Au2 Si1 Te4 Zn1 (space group I-4) by LDA → E_f -0.07 eV atom⁻¹
Ba1 Ga2 S2 Te2 (space group Cccm) by r2SCAN → E_f -1.15 eV atom⁻¹
Ti2ZrC3 (titanium zirconium carbide) (space group Immm), at the lattice parameters of Ti2VC3 by HSE06 → calculated electronic band gap 0.00 eV
Ba2TiOS3 (space group Immm) by PBEsol → E_f -2.18 eV atom⁻¹